Computed values

orthorhombic Ca2MgSe3 (space group Immm, #71), (100) slab, 6.1 Å film
functional: vdW-DF3-opt1
calculated electronic band gap: 0.37 eV

trigonal CdZn3Se3Te (space group P3m1, #156), (11-20) slab, 4.1 Å film
functional: HISS
calculated electronic band gap: 3.82 eV

tetragonal Ba2CaNBi (space group P4/mmm, #123)
functional: GAM
calculated electronic band gap: 0.00 eV

hexagonal YNb2B6 (space group P6/mmm, #191), (10-10) slab, 4.7 Å film
functional: DFT-HSE06
calculated electronic band gap: 0.00 eV